Calculated properties

When a Fe–Li defect pair (Fe_Ga–Li_Ga) in wurtzite gallium mononitride (P6₃mc) (charge -2, spin 5/2, about Cs symmetry, nucleus: Ga with 4 N at 1.93 to 1.96 Å, 3.18 Å from the atom with the most spin, mean of 2 alike) is calculated with DD-PBE0 on HSE06 geometries (remark: the isotropic part lacks core polarization), the Fermi contact term for ⁶⁹Ga is 7.27 MHz and the axial hyperfine coupling constant b of ⁶⁹Ga (with A∥ = a + 2b) is 0.83 MHz.